{"formula": "monoclinic CaLaC", "sg": "C2/m, monoclinic", "xc": "r2SCAN", "ρλ figure of merit along the worst transport axis [×10⁻¹⁶ Ω m²]": 84.8}
{"formula": "tetragonal NaOs₂F₁₁", "sg": "I4/mcm, tetragonal", "xc": "r2SCAN", "V_zz at the Os nucleus [×10²¹ V/m²]": 27.0, "asymmetry parameter of the electric field gradient at Os": 0.01}
{"formula": "orthorhombic HfFeIr", "sg": "Imma, orthorhombic", "xc": "r2SCAN + SOC", "MAE/V [MJ/m³]": 0.30, "MCA energy [meV per magnetic atom]": 0.088}
{"formula": "cementite (iron carbide)", "sg": "Pnma, orthorhombic", "xc": "r2SCAN + SOC", "MAE/V [MJ/m³]": 0.27, "MCA energy [meV per magnetic atom]": 0.022, "μ₀H_a [T]": 0.32, "magnetic hardness parameter": 0.28, "theoretical maximum energy product [kJ/m³]": 460, "experiment": "magnetic anisotropy constant 0.334 MJ/m³ (cementite, single crystal, 5 K, magnetocrystalline anisotropy energy, easy axis c, hard axis a)"}
{"formula": "tetragonal CrNi₂Zn", "sg": "P4/mmm, tetragonal", "xc": "r2SCAN + SOC", "chromium orbital moment m_orb for S ∥ c [μ_B]": -0.003, "m_orb(Cr) for M ∥ a [μ_B]": 0.004}
{"formula": "CrFeRuGa", "sg": "Imm2", "xc": "r2SCAN", "μ_0M_s [T]": 0.11, "electron spin polarisation at ε_F [%]": -47}
{"formula": "trigonal ordered PtSe₁.₅S₀.₅", "sg": "P3̄m1, trigonal", "xc": "GW (G₀W₀@HSE06)", "theoretical E_g (direct) [eV]": 0.92}
{"formula": "tetragonal MgFe₄Al₈", "sg": "I4/mmm, tetragonal", "xc": "r2SCAN + SOC", "iron orbital moment m_orb for S ∥ c [μ_B]": 0.048, "m_orb(Fe) for M ∥ a [μ_B]": 0.046}
{"formula": "cubic indium phosphide (100)/tetragonal magnesium silicon arsenide (001) heterojunction, coincidence cell 2", "xc": "HSE06", "remark": "not checked against measurements", "hole barrier from the film into the substrate [eV]": -0.09}
{"formula": "orthorhombic TaCrB₄", "sg": "Immm, orthorhombic", "xc": "r2SCAN + SOC", "orbital magnetic moment of chromium with spins along [0 1 −0.85] [μ_B]": 0.011, "orbital magnetic moment of chromium with spins along [0 1 0.77] [μ_B]": 0.021}
{"formula": "cubic yttrium carbonate", "sg": "I2₁3, cubic", "xc": "r2SCAN", "Y root mean square displacement (1D RMSD) at 298 K [Å]": 0.080, "C root mean square displacement (1D RMSD) at 298 K [Å]": 0.100, "O root mean square displacement (1D RMSD) at 298 K [Å]": 0.124}
{"formula": "Ag3OsCl2F6", "sg": "C2/m", "case": "189Os Mössbauer spectrum", "xc": "r2SCAN", "Mössbauer quadrupole coupling of osmium [mm/s]": 3.60, "V_zz at the Os nucleus [×10²¹ V/m²]": 5.05, "asymmetry parameter of the electric field gradient at Os": 0.89}
{"formula": "monoclinic BaBe(PO₄)F", "sg": "Cc, monoclinic", "xc": "r2SCAN", "rms displacement of P along the a axis at 298 K [Å]": 0.076, "root mean square displacement (RMSD) of P along the crystallographic b axis at 298 K [Å]": 0.076, "r.m.s. amplitude of thermal vibration of P along the c-axis at T = 298 K [Å]": 0.071, "rms displacement of O along the a axis at 298 K [Å]": 0.099, "root mean square displacement (RMSD) of O along the crystallographic b axis at 298 K [Å]": 0.100, "r.m.s. amplitude of thermal vibration of O along the c-axis at T = 298 K [Å]": 0.095}
{"formula": "kesterite Ag₂ZnGeSe₄", "case": "Mn_{Zn}, in the growth that favours it most", "xc": "r2SCAN with HSE06 band edges", "remark": "further charges may be stable", "formation energy at the VBM for charge state +2 [eV]": 0.75, "formation energy at the VBM for charge state +1 [eV]": 0.26, "formation energy at the VBM for charge state 0 [eV]": 0.00}
{"formula": "cubic ZrRu (110)/rhombohedral CuRhO₂ (101̄4) junction", "xc": "r2SCAN+rVV10", "interface dipole Δ [eV]": -1.40}
{"formula": "hexagonal ordered W₀.₂₅Mo₀.₇₅Se₂", "sg": "P6̄m2, hexagonal", "xc": "r2SCAN + SOC", "remark": "The undoped crystal's own electrons and holes change the coefficient by 10 μV/K or more up to 10¹⁸ per cm³ at 900 K, and the second set's often at heavier doping and lower temperature too. Those values hang on the gap, and on giving electrons and holes the same relaxation time. r2SCAN usually makes a gap too narrow", "electrical conductivity per relaxation time σ/τ of the undoped material at 600 K [×10¹⁸ per Ω m s]": 0.00073, "electrical conductivity per relaxation time σ/τ of the undoped material at 900 K [×10¹⁸ per Ω m s]": 0.029}
{"formula": "rhombohedral Y₆ZrO₁₂", "sg": "R3̄, rhombohedral", "xc": "r2SCAN", "Y 4d electron count per atom (filled states)": 1.2, "centroid of the occupied Y 4d PDOS (E_VBM = 0) [eV]": -2.24, "Zr 4d electron count per atom (filled states)": 1.7, "centroid of the occupied Zr 4d PDOS (E_VBM = 0) [eV]": -2.66, "O 2p electron count per atom (filled states)": 4.9, "centroid of the occupied O 2p PDOS (E_VBM = 0) [eV]": -1.66}
{"formula": "tetragonal Ce₃Ir₂B₂N₃", "sg": "I4/mmm, tetragonal", "xc": "r2SCAN", "Ce 5d electron count per atom (filled states)": 1.7, "mean energy of the filled cerium 5d states measured from the Fermi level [eV]": -3.20, "Ce 4f electron count per atom (filled states)": 1.1, "mean energy of the filled cerium 4f states measured from the Fermi level [eV]": -0.72, "Ir 5d electron count per atom (filled states)": 7.8, "mean energy of the filled iridium 5d states measured from the Fermi level [eV]": -3.51}
{"formula": "tetragonal Nb₂Pd₉Au", "sg": "P4/mmm, tetragonal", "case": "gold-197 Mössbauer spectra", "xc": "r2SCAN", "gold quadrupole splitting Δ [mm/s]": 0.45, "V_zz at the Au nucleus [×10²¹ V/m²]": 4.24, "asymmetry parameter of the electric field gradient at Au": 0.00}
{"formula": "Fe4Pd5", "sg": "P63/mcm", "xc": "r2SCAN + SOC", "MAE/V [MJ/m³]": -0.36, "MCA energy [meV per magnetic atom]": -0.072}
{"formula": "wurtzite-stannite copper cadmium germanium sulfide", "sg": "Pmn2₁, orthorhombic", "case": "Cd_{Cu}, in the growth that favours it most", "xc": "r2SCAN with HSE06 band edges", "remark": "further charges may be stable", "formation energy at the VBM for charge state -1 [eV]": 3.14}
{"formula": "monoclinic Ba₂PtIrO₆", "sg": "C2/m, monoclinic", "xc": "r2SCAN", "Ba 5p electron count per atom (filled states)": 5.9, "centroid of the occupied Ba 5p PDOS (E_VBM = 0) [eV]": -11.79, "Pt 5d electron count per atom (filled states)": 8.2, "centroid of the occupied Pt 5d PDOS (E_VBM = 0) [eV]": -2.93, "Ir 5d electron count per atom (filled states)": 6.2, "centroid of the occupied Ir 5d PDOS (E_VBM = 0) [eV]": -5.01}
{"formula": "monoclinic Cs₂CeAu₂Se₄", "sg": "C2/m, monoclinic", "xc": "r2SCAN+rVV10", "abs(C_Q) for Au [MHz]": 309, "highest nuclear quadrupole resonance frequency of gold [MHz]": 155}
{"formula": "beta-gold monoselenide", "case": "gold-197 Mössbauer spectra", "xc": "r2SCAN", "gold quadrupole splitting Δ [mm/s]": -3.73, "V_zz at the Au nucleus [×10²¹ V/m²]": -33.8, "asymmetry parameter of the electric field gradient at Au": 0.49}
{"formula": "monoclinic barium iridate", "sg": "C2/c, monoclinic", "xc": "r2SCAN", "net spin magnetic moment including spin–orbit interaction [μB per formula unit]": 0.51}
{"formula": "orthorhombic SrAuNpTe₃", "sg": "Cmcm, orthorhombic", "xc": "r2SCAN+rVV10", "hull distance [meV atom⁻¹]": 33}
{"formula": "tetragonal Fe₂CuAl", "sg": "I4/mmm, tetragonal", "xc": "r2SCAN + SOC", "MAE/V [MJ/m³]": 0.33, "MCA energy [meV per magnetic atom]": 0.050, "μ₀H_a [T]": 0.68, "magnetic hardness parameter": 0.53, "theoretical maximum energy product [kJ/m³]": 292}
{"formula": "rhombohedral Li₂TlMnBr₆", "sg": "R3̄, rhombohedral", "xc": "r2SCAN+U+rVV10", "antiferromagnetic transition temperature [K]": 0.48}
{"formula": "trigonal Ba₆AuAs", "sg": "P3̄1c, trigonal", "case": "gold-197 Mössbauer spectra", "xc": "r2SCAN", "gold quadrupole splitting Δ [mm/s]": -0.20, "V_zz at the Au nucleus [×10²¹ V/m²]": -1.88, "asymmetry parameter of the electric field gradient at Au": 0.00}
{"formula": "rhombohedral La₈Ir₃Te₄Se", "sg": "R3̄m, rhombohedral", "xc": "r2SCAN+rVV10", "V_zz at the Ir nucleus [×10²¹ V/m²]": -8.74, "asymmetry parameter of the electric field gradient at Ir": 0.43, "abs(C_Q) for Ir [MHz]": 172, "highest nuclear quadrupole resonance frequency of iridium [MHz]": 88.8}
{"formula": "ZrOTe", "sg": "P4/nmm", "case": "N on O's site, in the growth that favours it most", "xc": "r2SCAN+rVV10 with HSE06 band edges", "formation energy for E_F in the middle of the band gap [eV]": -0.09}
{"formula": "tetragonal FePd₉Bi₂", "sg": "P4/mmm, tetragonal", "xc": "r2SCAN + SOC", "iron orbital moment m_orb for S ∥ c [μ_B]": 0.046, "m_orb(Fe) for M ∥ a [μ_B]": 0.066}